- H-capped silicon (100)-(2×1) surface, one H on each atom of the dimers, reaction Mo(MeCp)(CO)2(NO) → MoC8H7NO3* (in which the surface's Si-Si bond parts; Mo(MeCp)(CO)2(NO) = dicarbonyl(methylcyclopentadienyl)(nitrosyl)molybdenum), 1.18 nm² cell: rev-vdW-DF2//r2SCAN+rVV10 (remark: r2SCAN+rVV10 missed its lab check on barriers; a higher saddle may lie on the way) activation barrier from the adsorbed state 2.41 eV, transition-state energy relative to the separated reactants 1.88 eV
- amorphous SiO2 surface with 1.4 free OH/nm², etch step (*O)3Si(OH) + HF(g) + H2O(g) → (*O)3SiF + H2O(g) + H2O(g) (HF replacing OH, with H2O as the proton's relay), at the Si that starts bonded to O at 1.62, O at 1.64, O at 1.64 and O at 1.66 Å, whose 1.62 Å bond breaks, 1.45 nm² cell: HSE06-D3(BJ)//r2SCAN+rVV10 (remark: r2SCAN+rVV10 missed its lab check on barriers; a lower adsorbed state, with the proton already passed, may exist; one patch of a glass that a learned potential made; one site of one small amorphous model; other bonds change too; the surface is metastable, as it has a lower form) activation energy from the adsorbed state 0.67 eV